First-principles data

r2SCAN+rVV10 with PBEsol's Born charges and ε∞ run on BaZrO₃ (perovskite, 8 f.u.) with Bi-for-Ba substitution (×2) and Ba vacancy (×1), most stable ordering found, relaxed to zero stress, space group P4mm, pc axes ordered a ≤ b ≤ c, single domain at 0 K, clamped lattice (remark: not checked against measurements) finished: b-axis relative permittivity between −1 and +1 MV/cm = 28.3, induced dielectric polarization P_ind (E ∥ b, 1 MV/cm) = 2.42 μC/cm2, energy-storage density W at E = 1 MV/cm (E ∥ b) = 1.21 J/cm³
DFT (PBEsol) run on Ruddlesden-Popper phase Sr₄Zr₃O₁₀, (001) film biaxially strained by -2%, P21/c structure, indexed on the parent RP cell with a ≤ b, single domain, clamped at constant strain, 0 K (remark: not checked against measurements; the Ruddlesden-Popper cell can't hold tilts that may lower it) finished: cross-plane relative permittivity εr from the D–E chord between ±1 MV/cm = 24.4, P_ind normal to the film (E = 1 MV/cm) = 2.07 μC/cm2, energy stored per unit volume at a through-thickness field of 1 MV/cm = 1.03 J/cm³